First-principles data

## Cs2HfO12U3 (space group #166)
r2SCAN meta-GGA results
Hf 5d PDOS per atom integrated over occupied states: 1.6
mean energy of the filled hafnium 5d states measured from the valence band edge: -3.18 eV
O 2p PDOS per atom integrated over occupied states: 4.6
mean energy of the filled oxygen 2p states measured from the valence band edge: -2.09 eV